We ran HSE06 on a nearest-neighbor N_O–N_O pair in monoclinic zirconia (charge +1, spin 1/2, on the O site with 3 Zr at a mean 2.09 Å and the O site with 3 Zr at a mean 2.09 Å, about C1 symmetry, nucleus: Zr with 6 O at 2.04 to 2.30 Å and 1 N at 2.22 Å, 3.07 Å from the atom with the most spin) and found that its quadrupole coupling eQVzz/h of ⁹¹Zr is -25.8 MHz, its field-gradient asymmetry η is 0.71, its net spin on the atom (in its Voronoi cell) is 0.044 electrons, its net s spin on the atom (in its PAW sphere) is 0.011 electrons, its net p spin on the atom (in its PAW sphere) is 0.004 electrons and its net d spin on the atom (in its PAW sphere) is 0.030 electrons.